Simulation summary

Compound & Symmetry & Case & Theory & Result \\
\hline
SrMg2Sb2O8 & P-3, No. 147 & on the lattice of SrMg2P2O8 & HSE06 & calculated Eg 4.6 eV \\
Ruddlesden-Popper Sr2SnO4 & I4/mmm, No. 139 & - & r²SCAN & atomic volume 15 Å³ per atom \\
CsPbSb & P63mc & - & r²SCAN & ρ 5.828 g/cc; average distance from each atom to its closest neighbor 3.275 angstrom; cell length a 4.660 angstrom; c lattice constant 13.99 angstrom; ⟨dNN⟩ (Pb site, 3-fold coordination) 3.033 angstrom \\
Tl2CdZnF6 & Fm-3m, No. 225 & - & PET-MAD-S 1.6 (machine-learned potential) & isotropic shear modulus μ (Hill approximation) 24.17 GPa; Hill Young's modulus EH 65.63 GPa; C11 126.3 GPa; C12 52.38 GPa; C44 18.06 GPa; Poisson's ratio (Hill) 0.358 \\